Calculated properties

Calculations on TiNiSi2 (space group P4/mmm) (ε_biax = +1.5% in the (001) plane) with PBEsol yield a lowest optical phonon at the zone centre (negative if imaginary) of 86.58 cm⁻¹.
Calculations on LaAu (space group Cmcm) (under an applied pressure of 2 GPa) with PBEsol yield a lowest optical phonon at the zone centre (negative if imaginary) of 61.03 cm⁻¹.
With rigid-ion Morse (force field), we obtain for alpha-cristobalite silica a lowest optical phonon at the zone centre (negative if imaginary) of 100.2 cm⁻¹.
With Tersoff (force field), we obtain for ordered Si0.5Ge0.5 (space group Pmma) (ε_biax = +2% in the (010) plane) a lowest optical phonon at the zone centre (negative if imaginary) of 181.7 cm⁻¹.